Simulation summary

* Ge₃Sn₈C (P3m1, #156), (0001) plane strained biaxially by +3%, remaining dimensions unchanged: DFT (PBEsol) computed band gap E_g 0.00 eV
* Ga2Al2BAs5 (P1), P1 order with 53% unlike pairs: HSE06 hybrid DFT computed band gap E_g 1.49 eV
* Pb4GaTaO8 (Cmmm), at 2 GPa: DFT-LDA computed band gap E_g 1.69 eV
* BaNiO3 (P63mc): BEEF-vdW computed band gap E_g 1.16 eV
* WV2CrN4 (Cmmm): r2SCAN meta-GGA computed band gap E_g 0.00 eV
* ordered Sc₀.₂Al₀.₄Ga₀.₄N (I-4m2, #119), +1% biaxial strain parallel to (001): DFT (PBEsol) computed band gap E_g 2.50 eV
* TaPb₂ScO₆ (I4/m, #87): mBJ computed band gap E_g 3.46 eV
* Ta4Mo3 (I4mm): DFT (PBEsol) computed band gap E_g 0.00 eV
* Co₇Mn (Im-3m, #229): PBEsol+DMFT computed band gap E_g 0.00 eV
* CuPdCo₄ (P-6, #174), lattice fixed to that of Co₄NiCu: r2SCAN+SOC computed band gap E_g 0.00 eV
* TiNbPd8 (P4/m), at 2 GPa: HSE06 hybrid DFT computed band gap E_g 0.00 eV
* BaAs₂O₆ (C2/c, #15), +1.5% axial strain in the [001] direction: HSE06 hybrid DFT computed band gap E_g 4.93 eV